Computed values

alpha-quartz SiO2 [P3221], Ge on Si's site next to interstitial Cu, charge 0, spin 1/2, about C1 symmetry, nucleus: Cu with 2 O at 1.93 to 1.98 Å and 1 Ge at 2.33 Å, part of the defect and with the most spin / HSE06 (remark: transition-metal guests' couplings missed their lab check; this charge is never the stable one; much of the isotropic part may be the PAW potential's error; the orbital term is left out, and may be large) / copper-63 hyperfine interaction along the principal axis of weakest coupling -27.7 MHz / principal value of A(⁶³Cu) with the second-largest magnitude 226 MHz / ⁶³Cu principal hyperfine coupling constant (largest in magnitude) 276 MHz / core-polarization contribution to the isotropic hyperfine coupling constant of ⁶³Cu -48.0 MHz